First-principles data

With RPBE, we obtain for the Co2SbTe2Se(100) surface (P21/c) (slab: large) a RPBE-calculated adsorption energy E_ads for COOH of -0.04 eV, a RPBE-calculated adsorption energy E_ads for HCOO of -0.41 eV and a COOH adsorption energy minus HCOO adsorption energy using the RPBE functional of 0.36 eV.
Calculations on the HfNi4P4(001) surface (P4/mmm) (slab: large) with RPBE yield a RPBE-calculated adsorption energy E_ads for COOH of -0.24 eV, a RPBE-calculated adsorption energy E_ads for HCOO of -0.30 eV and a COOH adsorption energy minus HCOO adsorption energy using the RPBE functional of 0.06 eV.